Computed values

crystal & system & functional & remark & result \\
\hline
β-Si$_3$N$_4$ (0001) facet functionalized with NH$_2$ at 6.0/nm² and NH at 6.0/nm² & Ti atom (bonded to 4 O, and to N of the surface) of intact adsorbed Ti(OiPr)4, coverage 0.67 × 10¹⁴ cm⁻² & r²SCAN ΔSCF on r²SCAN+rVV10 geometries & its lab check passed, but had no case like this; its calibration, in a metal, may not carry over; less sure, as electrons probably drifted into a level that the hole pulls down; less sure for a transition metal in a compound & BE(Ti 2p3/2) relative to E$_{vac}$ of the surface prior to adsorption (single-line experimental calibration) 461.21 eV \\
bare C54-phase TiSi$_2$(001) & surface Ti atom (bonded to H and 8 Si, and to As of the adsorbate; level with the adsorbate-free surface's top heavy atom) beside reacted AsH3 (split into AsH2 (on Si and Ti) and H (on Si and Ti)), coverage 0.64 × 10¹⁴ cm⁻² & RPBE ΔSCF on r²SCAN+rVV10 geometries & its lab check passed, but had no case like this; the thin slab distorts; the surface is metastable, as it has a lower form; its calibration, in a metal, may not carry over; other products may be lower & BE(Ti 2p3/2) relative to the Fermi edge with single-line experimental calibration 453.92 eV \\
m-HfO$_2$(001) with TiN(111) top and bottom electrodes & Ti atom (bonded to 1 O at 2.00 Å and 3 N at 2.01 to 2.09 Å; in the electrode's outer plane) in a stack & PBEsol ΔSCF on r²SCAN geometries & atoms' shifts narrowly missed their lab check; one small model of the interface & Ti 2p3/2 XPS peak position in binding energy (E$_F$ = 0, calibrated to one measured peak) 454.96 eV; Ti 2p chemical shift from the mean binding energy in the electrode interior -0.68 eV; initial-state shift ΔE$_B$ of the Ti 2p level relative to its mean in the interior of the electrode -0.68 eV; core-hole screening contribution to the Ti 2p binding energy shift from the average line position inside the electrode 0.00 eV \\
bare TiN(100) & surface Ti atom (bonded to 5 N, and to F of the adsorbate; 0.1 Å below the adsorbate-free surface's top heavy atom) beside reacted hexafluoroacetylacetone (enol) (split into C5H2F5O2 (on Ti) and F (on Ti)), coverage 0.86 per nm² & PBEsol ΔSCF on r²SCAN+rVV10 geometries & its lab check passed, but had no case like this; its calibration, in a metal, may not carry over; other products may be lower & BE(Ti 2p3/2) relative to the Fermi edge with single-line experimental calibration 454.87 eV \\
non-crystalline SiO$_2$ carrying 4.1 OH per nm² of surface & Ti atom (bonded to 4 F, and to 2 O of the surface) of intact adsorbed TiF4, coverage 0.69 × 10¹⁴ cm⁻² & HSE06 ΔSCF on r²SCAN+rVV10 geometries & its lab check passed, but had no case like this; one small patch, and a learned potential made the glass; the surface is metastable, as it has a lower form; its calibration, in a metal, may not carry over; less sure, as electrons probably drifted into a level that the hole pulls down; less sure for a transition metal in a compound & BE(Ti 2p3/2) relative to E$_{vac}$ of the surface prior to adsorption (single-line experimental calibration) 465.86 eV \\
amorphous Ta2O5 between TiN(001) electrodes with 5.2 more O per nm² & Ti atom (bonded to 1 O at 1.80 Å and 5 N at 2.13 to 2.35 Å; in the electrode's outer plane) in a stack & r²SCAN ΔSCF & atoms' shifts narrowly missed their lab check; one small model of the interface & Ti 2p3/2 XPS peak position in binding energy (E$_F$ = 0, calibrated to one measured peak) 456.09 eV; Ti 2p chemical shift from the mean binding energy in the electrode interior 1.04 eV \\
hydroxylated MgO(111) (13.1 bridging OH/nm²) & Ti atom (bonded to 4 Cl, and to O of the surface) of intact adsorbed TiCl4, coverage 1.09 × 10¹⁴ cm⁻² & PBEsol ΔSCF on r²SCAN+rVV10 geometries & its lab check passed, but had no case like this; its calibration, in a metal, may not carry over; a bond of the surface opens; less sure, as electrons probably drifted into a level that the hole pulls down; less sure for a transition metal in a compound & BE(Ti 2p3/2) relative to E$_{vac}$ of the surface prior to adsorption (single-line experimental calibration) 460.02 eV \\
clean Ru(0001) surface & Ti atom (bonded to 4 N, and to Ru of the surface) of intact adsorbed Ti(NMe2)4, coverage 0.99 × 10¹⁴ cm⁻² & r²SCAN ΔSCF on r²SCAN+rVV10 geometries & its lab check passed, but had no case like this; its calibration, in a metal, may not carry over; less sure for a transition metal in a compound & BE(Ti 2p3/2) relative to the Fermi edge with single-line experimental calibration 455.01 eV \\
bare NiAl(110) & Ti atom (bonded to 4 Cl, and to Ni of the surface) of intact adsorbed TiCl4, coverage 1.08 per nm² & PBEsol ΔSCF on r²SCAN+rVV10 geometries & its lab check passed, but had no case like this; its calibration, in a metal, may not carry over; less sure for a transition metal in a compound & BE(Ti 2p3/2) relative to the Fermi edge with single-line experimental calibration 454.98 eV \\
pair of (001) TiN electrodes separated by amorphous HfO$_2$ and amorphous SiO$_2$ (stack enriched in O by 1.7 atoms/nm²) & Ti atom (bonded to 6 N at 1.89 to 2.28 Å; bonded to the added N; in the electrode's outer plane against the amorphous HfO2) at N on O's site (2.0 Å into the amorphous HfO2 from the electrode's outer plane) in a stack & r²SCAN ΔSCF & atoms' shifts narrowly missed their lab check; one small model of the interface & Ti 2p3/2 XPS peak position in binding energy (E$_F$ = 0, calibrated to one measured peak) 455.73 eV; Ti 2p BE shift vs. the mean BE inside the defect-free electrode 0.60 eV \\
chlorinated rutile TiO2(110), with 2.6 terminal Cl and 2.6 bridging Cl per nm² & surface Ti atom (bonded to 5 O and Cl; 2.5 Å below the surface's top heavy atom; one of 7 alike) & HSE06 ΔSCF on r²SCAN+rVV10 geometries & its lab check passed, but had no case like this; its calibration, in a metal, may not carry over; less sure for a transition metal in a compound & titanium 2p3/2 ionisation energy referred to the vacuum level and calibrated against one measured line 464.49 eV \\
clean Rh(111) surface & Ti atom (bonded to 4 F, and to Rh of the surface) of intact adsorbed TiF4, coverage 1.01 × 10¹⁴ cm⁻² & RPBE ΔSCF on r²SCAN+rVV10 geometries & its lab check passed, but had no case like this; its calibration, in a metal, may not carry over; less sure for a transition metal in a compound & BE(Ti 2p3/2) relative to the Fermi edge with single-line experimental calibration 455.90 eV \\